First-principles data

Calculations on c-boron nitride with MS2 yield a hole effective mass mh* harmonically averaged over directions of 0.522 m_0.
Calculations on a sheet of germanium monosulfide (GeS) (uniaxial strain of -1.5% parallel to the shortest primitive vector) with PBE yield an IP of 5.14 eV.